Ti(0001) on Li2O(111) (antifluorite structure)
functional: r²SCAN+rVV10 with HSE06 band edges
Φ_Bn: 3.49 eV